| Compound | Symmetry | Method | Volume [Å³/atom] |
|---|---|---|---|
| Fe5Ni6Ga | Immm | r2SCAN meta-GGA | 11 |